{"compound": "CoPb", "space_group": "P4/nmm", "method": "r2SCAN", "enthalpy of formation [eV/atom]": 0.05}
{"compound": "ScPd2Al", "space_group": "P63/mmc", "method": "r2SCAN", "total magnetic moment per atom [μ_B/atom]": 0.00}
{"compound": "SrZr2VN5", "space_group": "P21/c", "method": "r2SCAN+rVV10", "mean atomic volume [Å³ per atom]": 14.0}
{"compound": "Na₂IrSiO₆", "space_group": "P2₁/c, no. 14", "method": "HSE06", "theoretical Eg (direct) [eV]": 1.51, "crystallographic density Dx [g cm⁻³]": 6.29, "decomposition energy ΔEd (compound minus competing phases) [meV/atom]": 227}
{"compound": "Fe3GaO4F4", "space_group": "P1", "method": "r2SCAN+U", "largest site-resolved magnetic moment [μB]": 3.89, "Js [T]": 0.00, "energy gain of the FM state over the most stable alternative spin configuration [meV per magnetic atom]": -159}
{"compound": "Na₄MoSe₅", "space_group": "P1, no. 1", "method": "r2SCAN", "enthalpy of formation [eV/atom]": -0.95}
{"compound": "Sr4O3", "space_group": "P4/nmm", "method": "r2SCAN", "crystallographic density Dx [g cm⁻³]": 4.16, "decomposition energy ΔEd (compound minus competing phases) [meV/atom]": 46, "atomisation energy per atom [eV/atom]": 4.75, "electronic density of states at the Fermi level N(EF) [per eV per atom]": 0.10}
{"compound": "La₂Co₂In", "space_group": "Cmmm, no. 65", "system": "double counting: fixed, bands: r2scan, kelvin: 600", "method": "r2SCAN+DMFT at 600 K with a fixed double counting, paramagnetic", "paramagnetic DMFT band gap [eV]": 0.0, "correlation-induced mass enhancement calculated with DMFT": 1.40, "Sommerfeld parameter γ per f.u. in dynamical mean-field theory (DMFT) [mJ/(mol K²)]": 15.0, "largest long-lived local moment along one axis in paramagnetic DMFT [μB]": 0.35, "maximum instantaneous local moment along a single axis (DMFT) [μB]": 1.47}
{"compound": "Li₃Cd₄VS₈", "space_group": "P-4, no. 81", "method": "HSE06", "theoretical Eg (direct) [eV]": 1.65}
{"compound": "ZnMn₂WO₆", "space_group": "R3, no. 146", "method": "r2SCAN+U+rVV10", "bulk modulus B [GPa]": 146}
{"compound": "LaThMnCuP2O2", "space_group": "P4/nmm", "method": "r2SCAN", "mean atomic volume [Å³ per atom]": 16.8}
{"compound": "LiVPO4", "space_group": "Pnma", "method": "r2SCAN+U", "total magnetic moment per atom [μ_B/atom]": 0.00}